According to TASK on r²SCAN geometries, the β polymorph of Ga₂O₃ (C2/m) with 9.5×10²⁰ hydrogen atoms per cm³ in place of 1.67% of its oxygen atoms (uncharged dopants in a regular array, each next to 3 gallium atoms (1 in tetrahedral positions), r2SCAN lattice as before doping, mirror-only site symmetry, SOC ignored) (remark: not checked against measurements; another form is close in energy, and other methods may prefer it) has a Fermi energy measured from the bottom of the conduction band for rigid filling of the undoped host bands with as many electrons of 0.971 eV and a rigid-band DOS at EF of the host at the same n-type carrier concentration of 1.8e+21 per eV per cm³.
At the r²SCAN ΔSCF level, an O atom (neighbours Ga at 1.80 Å (which has 4 O), Zn at 1.91 Å (4 O), In at 2.21 Å (5 O); 3.5 Å from the defect) at an O vacancy holding one H (charge -1; as H on metal; the missing O was bonded to 2 In and 1 Ga; nearest metals Ga at 1.5 Å, In at 1.8 Å, In at 2.3 Å, Zn at 3.1 Å and Zn at 3.2 Å) in a-InGaZnO₄ cooled at a rate of 3 × 10¹² K/s (remark: not checked against measurements; a learned potential made the glass; it may ionize in a larger cell; metals trap two of the electrons, and in HSE06 such forms are almost never as stable as charge +1; without the cell's charged background, about 0.2 eV higher per unit of positive charge) shows a ΔBE(O 1s) relative to the O mean in the defect-free film of -0.32 eV.